Q: What does HSE06 on r²SCAN geometries give for an O atom (neighbours Ga at 1.97 Å (which has 5 O), In at 2.13 Å (6 O), In at 2.13 Å (6 O), In at 2.60 Å (5 O); 2.71 Å from the defect) at an O vacancy holding two H (charge 0; as two H on metals; the missing O was bonded to 4 In; nearest metals In at 2.1 Å, In at 2.2 Å, In at 2.4 Å, In at 2.6 Å and In at 3.8 Å) in amorphous indium gallium zinc oxide with an atomic ratio of In:Ga:Zn = 3:1:1 (remark: such values missed their lab check; a learned potential made the glass; the structure isn't a minimum in HSE06)?
A: The oxygen-17 quadrupolar coupling C_Q is 2.98 MHz and the EFG asymmetry parameter η is 0.60.

Task: estimate the LAK on r²SCAN geometries result for an O atom (bonded to 2 In and 2 Ga; 3.94 Å from the defect) at an O vacancy with one H 2.1 Å away (charge -1; as H on metal; the missing O was bonded to 1 Ga and 3 Zn; the metals nearest to the vacant site are Ga at 1.5 Å, Zn at 1.7 Å, Zn at 1.8 Å, Zn at 2.0 Å and Zn at 3.3 Å) in amorphous indium gallium zinc oxide with an atomic ratio of In:Ga:Zn = 1:1:2 (remark: such values missed their lab check; a learned potential made the glass; it may ionize in a larger cell; metals trap two of the electrons, and in HSE06 such forms are almost never as stable as charge +1; the sign means little, as η is near 1).
Answer: oxygen-17 quadrupolar coupling C_Q 2.79 MHz

Task: estimate the DFT (r2SCAN) result for an O atom (bonded to 4 In at 2.10 to 2.39 Å) in a-InZnO (In:Zn = 5:1) (melt-quench model no. 3, without defects) (remark: such values missed their lab check; a learned potential made the glass; the sign means little, as η is near 1).
Answer: oxygen-17 quadrupolar coupling C_Q -1.40 MHz and EFG asymmetry parameter η 0.94

Task: estimate the LAK on r²SCAN geometries result for an O atom (bonded to 1 Ga and 3 Zn; 3.28 Å from the defect) at an O vacancy holding one H (charge -1; as H on metal; the missing O was bonded to 2 Ga and 2 Zn; nearest metals Zn at 1.8 Å, Zn at 2.2 Å, Ga at 2.7 Å, Ga at 3.1 Å and Ga at 3.4 Å) in amorphous indium gallium zinc oxide with an atomic ratio of In:Ga:Zn = 1:3:6 (remark: such values missed their lab check; a learned potential made the glass; it may ionize in a larger cell; metals trap two of the electrons, and in HSE06 such forms are almost never as stable as charge +1).
Answer: oxygen-17 quadrupolar coupling C_Q 3.27 MHz

Task: estimate the LAK on r²SCAN geometries result for an O atom (neighbours Ga at 1.81 Å (which has 4 O), Zn at 1.88 Å (4 O), In at 2.10 Å (5 O); 3.72 Å from the defect) at an O vacancy with one H 3.6 Å away (charge -1; as H on metal; the missing O was bonded to 2 In and 1 Zn; the metals nearest to the vacant site are Zn at 1.4 Å, Ga at 1.5 Å, In at 2.4 Å, Zn at 2.9 Å and Zn at 3.5 Å) in amorphous InGaZnO4 (cooled at 3 K/ps) (remark: such values missed their lab check; a learned potential made the glass; metals trap two of the electrons, and in HSE06 such forms are almost never as stable as charge +1).
Answer: oxygen-17 quadrupolar coupling C_Q 5.20 MHz and EFG asymmetry parameter η 0.39

Q: What does HSE06 on r²SCAN geometries give for an O atom (bonded to 2 Ga and 1 Zn; 4.00 Å from the defect) at interstitial H (charge -1; as a hydroxyl; nearest metals Zn at 2.3 Å, Zn at 2.4 Å, Ga at 2.6 Å, Zn at 2.9 Å and Ga at 2.9 Å) in amorphous Ga-Zn oxide (Ga:Zn = 1:1) (remark: such values missed their lab check; a learned potential made the glass; metals trap two of the electrons; includes a lasting rearrangement of the glass)?
A: The oxygen-17 quadrupolar coupling C_Q is 6.40 MHz.

Task: estimate the LAK on r²SCAN geometries result for an O atom (bonded to 2 Ga and 2 Zn; 3.32 Å from the defect) at an O vacancy holding one H (charge -1; as H on metal; the missing O was bonded to 2 Ga and 1 Zn; nearest metals Zn at 1.8 Å, Ga at 1.9 Å, Ga at 2.1 Å, Zn at 2.7 Å and Ga at 3.4 Å) in amorphous Ga-Zn oxide (Ga:Zn = 1:2) (remark: such values missed their lab check; a learned potential made the glass; metals trap two of the electrons, and in HSE06 such forms are almost never as stable as charge +1).
Answer: oxygen-17 quadrupolar coupling C_Q -1.51 MHz

Task: estimate the DFT (r2SCAN) result for an O atom (bonded to 2 Ga and 1 Zn; 2.89 Å from the defect) at interstitial H (charge -1; as a hydroxyl; nearest metals Ga at 2.4 Å, Ga at 2.4 Å, Ga at 2.6 Å, Ga at 2.9 Å and Ga at 3.0 Å) in a-GaZnO (Ga:Zn = 2:1) (remark: such values missed their lab check; a learned potential made the glass; metals trap two of the electrons; includes a lasting rearrangement of the glass).
Answer: oxygen-17 quadrupolar coupling C_Q 4.18 MHz and EFG asymmetry parameter η 0.30

Task: estimate the LAK on r²SCAN geometries result for an O atom (bonded to 2 In and 1 Ga; 3.72 Å from the defect) at interstitial H (charge +1; as a hydroxyl; nearest metals Ga at 2.3 Å, In at 2.4 Å, In at 2.6 Å, Ga at 2.7 Å and In at 2.9 Å) in a-InGaO (In:Ga = 1:2) (remark: such values missed their lab check; a learned potential made the glass).
Answer: oxygen-17 quadrupolar coupling C_Q 3.55 MHz

Q: What does HSE06 on r²SCAN geometries give for an O atom (bonded to 3 In and 1 Ga at 1.93 to 2.36 Å) in a-InGaO (In:Ga = 2:1) (melt-quench model no. 5, without defects) (remark: such values missed their lab check; a learned potential made the glass)?
A: The oxygen-17 quadrupolar coupling C_Q is -3.18 MHz.

Task: estimate the HSE06 on r²SCAN geometries result for an O atom (bonded to 2 In and 1 Ga; 2.58 Å from the defect) at an O vacancy with one H 3.4 Å away (charge -1; as H on metal; the missing O was bonded to 3 In and 1 Ga; the metals nearest to the vacant site are In at 1.5 Å, In at 2.0 Å, Ga at 2.2 Å, In at 3.3 Å and Ga at 3.6 Å) in a-InGaO (In:Ga = 1:1) (remark: such values missed their lab check; a learned potential made the glass; metals trap two of the electrons, and in HSE06 such forms are almost never as stable as charge +1).
Answer: oxygen-17 quadrupolar coupling C_Q 4.58 MHz

Task: estimate the DFT (r2SCAN) result for an O atom (bonded to 1 Ga and 3 Zn at 1.83 to 2.34 Å) in a-GaZnO (Ga:Zn = 1:5) (melt-quench model no. 4, without defects) (remark: such values missed their lab check; a learned potential made the glass).
Answer: oxygen-17 quadrupolar coupling C_Q 3.43 MHz and EFG asymmetry parameter η 0.84

Q: What does HSE06 on r²SCAN geometries give for an O atom (bonded to 3 Ga at 1.82 to 1.99 Å) in amorphous indium gallium zinc oxide with an atomic ratio of In:Ga:Zn = 1:4:1 (melt-quench model no. 7, without defects) (remark: such values missed their lab check; a learned potential made the glass)?
A: The oxygen-17 quadrupolar coupling C_Q is 4.06 MHz.

Q: What does DFT (r2SCAN) give for an O atom (bonded to 3 In at 2.12 to 2.17 Å) in amorphous In2O3 (defect-free, quenched sample 6) (remark: such values missed their lab check; a learned potential made the glass)?
A: The oxygen-17 quadrupolar coupling C_Q is 4.91 MHz and the EFG asymmetry parameter η is 0.70.

Q: What does LAK on r²SCAN geometries give for an O atom (bonded to 3 Ga; to 2 Ga without the defect; 3.96 Å from the defect) at an O vacancy holding one H (charge +1; as H on metal; the missing O was bonded to 3 Ga; nearest metals Ga at 1.8 Å, Ga at 2.0 Å, Ga at 2.1 Å, Ga at 3.1 Å and Ga at 3.6 Å) in a-InGaO (In:Ga = 1:5) (remark: such values missed their lab check; a learned potential made the glass)?
A: The oxygen-17 quadrupolar coupling C_Q is 5.96 MHz.

Task: estimate the HSE06 on r²SCAN geometries result for an O atom (bonded to 3 In and 1 Zn at 2.02 to 2.39 Å) in a-InZnO (In:Zn = 1:1) (melt-quench model no. 7, without defects) (remark: such values missed their lab check; a learned potential made the glass).
Answer: oxygen-17 quadrupolar coupling C_Q -2.52 MHz